Simulation summary

α-Al2O3, (H_i + Ca_Al) complex, charge -1, spin 1/2, about C1 symmetry, nucleus: O with 3 Al at 1.84 to 1.92 Å, 1 H at 2.00 Å and 1 Ca at 2.29 Å, 2.0 Å from the atom with the most spin / HSE06 (remark: this charge is never the stable one) / p-orbital spin population in the atom's PAW sphere: 0.063 electrons
monoclinic HfO2, (Nb_Hf + C_O) complex, charge 0, spin 1/2, on the O site with 4 Hf at a mean 2.20 Å, about C1 symmetry, nucleus: O with 3 Hf at 2.04 to 2.15 Å, 2.9 Å from the atom with the most spin / HSE06 (remark: this charge is never the stable one) / p-orbital spin population in the atom's PAW sphere: 0.019 electrons